Calculated properties

formula  symmetry  system  method  remark  largest displacement of a host atom [Å]
SrPtIn4  P21/m  neutral In interstitial, 24-atom cell  PBEsol  -  0.810
Ca2O4Ti  #70  neutral interstitial Xe (Xe_i), 28-atom cell  r²SCAN  -  2.744
C4O4Pb  #141  neutral C vacancy (V_C) (2-fold site), 36-atom cell  HSE06  -  0.906
Cd2Zn5S6Te  R3m  neutral H interstitial, 42-atom cell  r²SCAN  -  0.098
Cd2GeSe4  #82  neutral interstitial O (O_i), 35-atom cell  r²SCAN  -  0.549
Bi2CdLi2Mg  #115  neutral Li self-interstitial (Li_i), 24-atom cell  r²SCAN  -  0.135
AuNaSe2  #14  neutral interstitial O (O_i), 32-atom cell  r²SCAN  -  0.396
Nb2WCrC2  P4mm  neutral C interstitial, 24-atom cell  r²SCAN  -  0.274
AuGaOY4  #11  neutral Y vacancy (V_Y) (next to 1 Au and 1 O), 28-atom cell  r²SCAN  -  0.156
CsKSb3  #69  neutral Sb self-interstitial (Sb_i), 30-atom cell  r²SCAN  -  0.781
BaMg11Zn  #12  neutral Mg self-interstitial (Mg_i), 52-atom cell  r²SCAN  -  1.999
Al2B2Fe2Pd  #65  neutral B vacancy (V_B), 35-atom cell  PBEsol  -  0.135
YIr3  C2/m  neutral H interstitial, 36-atom cell  PBEsol  -  0.146
C3GeSi12  #1  neutral Si vacancy (V_Si) (site 4 of 12), 32-atom cell  r²SCAN  -  2.076
Ru3Y3Zn8  #12  neutral Ru self-interstitial (Ru_i), 28-atom cell  r²SCAN  doubtful: a label or description may not fit the structure that was computed  2.924
Cr8N  #136  neutral Cr vacancy (V_Cr) (14-fold site), 36-atom cell  r²SCAN  doubtful  0.064